- CH3CH2I adsorbed on Mo(110) precovered with 5.3 Br per nm², 1.12 nm² cell: RPBE//rev-vdW-DF2 (remark: the same calculation in rev-vdW-DF2 missed its lab check on clean surfaces) ΔE_ads (negative for stable adsorption) 0.19 eV, shift in adsorption energy vs. the clean surface (positive if weaker) 0.75 eV